Computed values

HfTi₂O₆ (space group C222), under an applied pressure of 1 GPa by PBEsol0 → calculated direct band gap 6.204 eV